First-principles data

When ordered AlP$_{0.5}$As$_{0.5}$ [R$\bar{3}$m] is calculated with DFT-LDA (remark: doubtful: it includes the strain energy of another functional's geometry), the enthalpy of formation is -0.2 eV per atom.
We ran WC on Rh$_2$MnTi [P4/mmm] (remark: not the ground state) and found that its orbital moment m$_{orb}$ of the most strongly magnetic element is 0.030 μB.
When Rh$_8$Ge [I4/mmm] is calculated with r2SCAN+rVV10, the density of electronic states g(E) within roughly 0.2 eV on either side of the Fermi level is 1.435 states/eV per atom.
We ran r²SCAN on alpha-SnWO$_4$ ([010]–[001] shear strain: +3.6%) and found that its calculated lowest direct bandgap is 1.367 eV. Measurements on unstrained SnWO4 (β, P213) find a band gap of 2.7 eV (approximate).
When VAl4 [Im-3m] is calculated with SCAN, the magnetization M is 0.2 μ_B/atom.
We ran WC on ZrO$_2$ [P4$_2$/nmc] (remark: doubtful: it includes the strain energy of another functional's geometry) and found that its total energy with respect to the Pca21 structure is 8.24 meV/atom.
When TaMg$_2$S$_3$ [P$\bar{3}$m1] is calculated with DFT-LDA, the lowest q = 0 optical phonon frequency ν$_{opt}$ (minus sign if imaginary) is 115.1 cm-1.
When AlAuNb [P6$_3$/mmc] is calculated with PET-MAD-S 1.6 (machine-learned potential), the enthalpy of formation is -0.3 eV per atom.
We ran SevenNet-0 (machine-learned potential) on HfAgF6 [R-3] (remark: without LO-TO splitting) and found that its top zone-centre optical mode is 614 cm-1.
We ran GGA-PBEsol on MnLaNP [P4/nmm] (FM ordering) and found that its magnetization M is 0.4 μ_B/atom.
When NiFe$_5$Cr [R3m] is calculated with MEAM (force field), the bulk modulus B is 179 GPa.
We ran r2SCAN+D3(BJ) on C6H18Cl4P2Si [P21/c] (at 0.5 GPa) and found that its calculated lowest direct bandgap is 4.797 eV.